Simulation summary

Crystal  Symmetry  System  Method  Remark  Result
AlPS<sub>4</sub> (aluminium thiophosphate)  C2/m  isolated sheet, N = 3 layers  r²SCAN+D4  -  ionization potential (IP) 6.39 eV
Ru<sub>6</sub>Al<sub>5</sub>P  Immm  (001) surface plane, 6.3-Å-thick slab  HSE12s  -  workfunction 4.71 eV
Cr3AgO8  P-1  neutral Cr vacancy (6-fold site), 36-atom cell  r2SCAN  -  mean radial displacement of the defect's first coordination shell (positive outward) 0.255 angstrom; maximum change in position of a host atom 0.384 angstrom
ordered Ba<sub>2.5</sub>Ca<sub>0.5</sub>Mg<sub>2</sub>  P4/mmm  (101) surface plane, 16.7-Å-thick slab  BEEF-vdW  -  DOS within ~0.2 eV of E<sub>F</sub> 1.231 states/eV per atom
ordered Sn<sub>0.5</sub>Ge<sub>0.5</sub>SSe  P3m1  phosphorus incorporated on the selenium sublattice (P<sub>Se</sub>) (next to 3 Ge), 1/8 substitution  LDA  -  theoretical electronic gap between occupied and empty levels 0.000 eV
CaPtF<sub>6</sub> (calcium hexafluoroplatinate(IV))  R-3  aluminum incorporated on the platinum sublattice (Al<sub>Pt</sub>), 1/4 substitution  r²SCAN+D3(BJ)  -  total magnetic moment per cell 1 μB; maximum local spin moment 0.138 μB
RhPtPd<sub>2</sub>Ga<sub>2</sub>  -  film, in (110) orientation,, ~7 Å thick, indexed on the ordered crystal's axes, outermost Ga replaced by Al  PBEsol  -  theoretical energy band gap 0.00 eV
CuAg<sub>2</sub>InP<sub>2</sub>O<sub>8</sub>  C2/m  -  PBEsol  doubtful: the cell and its end members may not have kept one structure  ΔH<sub>mix</sub> relative to Ag<sub>3</sub>InP<sub>2</sub>O<sub>8</sub> (C2/m) and Cu<sub>3</sub>InP<sub>2</sub>O<sub>8</sub> (C2/m) -23.91 meV per atom